Within HSE03, the (001) surface of Mg5Pd6Sn [P2/m] (13.2 Å film) (remark: doubtful: it includes the strain energy of another functional's geometry) is found to have a γ_surf of 1.17 J/m².

Within r2SCAN, the Rh5CoAl4(110) surface [P4/mmm, No. 123] (8.3 Å film) is found to have a γ_surf of 2.10 J/m².

the HfFeIrGa(110) surface [F-43m, No. 216] (8.7 Å film) was studied in r2SCAN, where its γ_surf equals 1.93 J/m².

the Ti10Sn7(10-11) surface [P-31m, No. 162] (8.7 Å film) was studied in HISS (remark: doubtful: it includes the strain energy of another functional's geometry), where its γ_surf equals 1.48 J/m².

The (100) surface of YIrZn [Cmcm] (6.2 Å film) was studied in PET-OMAD-S (machine-learned potential), where its γ_surf equals 1.53 J/m².

Within PBEsol, the (110) surface of PdAu2Sn2Sb2 [C2/m] (11.9 Å film) is found to have a γ_surf of 0.74 J/m².

Within r2SCAN+SOC, the (100) surface of RhCu5 [Cmmm] (3.7 Å film) (remark: doubtful: it includes the strain energy of another functional's geometry) is found to have a γ_surf of 1.89 J/m².

the BaTiF6(11-20) surface [R-3m, No. 166] (3.7 Å film) was studied in vdW-DF-cx (remark: doubtful: it includes the strain energy of another functional's geometry), where its γ_surf equals 0.43 J/m².